Computed values

Calculations on Sc3Ti5N8 in R-3m with r2SCAN with the coupling to phonons yield a Sommerfeld coefficient γ in r2SCAN of 20.52 mJ/(mol K²).
Calculations on Ni2RhIn3 intermetallic in Cmmm with r2SCAN with the coupling to phonons yield a Sommerfeld coefficient γ in r2SCAN of 7.27 mJ/(mol K²).
With r2SCAN with the coupling to phonons, we obtain for MgPd2 in Pnma a Sommerfeld coefficient γ in r2SCAN of 1.55 mJ/(mol K²).
Calculations on TaRu7 in P-6m2 with r2SCAN with the coupling to phonons yield a Sommerfeld coefficient γ in r2SCAN of 34.75 mJ/(mol K²).
Calculations on the niobium silicide Nb2Si in I4/mcm with r2SCAN with the coupling to phonons yield a Sommerfeld coefficient γ in r2SCAN of 5.74 mJ/(mol K²).
Calculations on the lithium ruthenium germanide LiRuGe in Cmcm with r2SCAN with the coupling to phonons yield a Sommerfeld coefficient γ in r2SCAN of 2.56 mJ/(mol K²).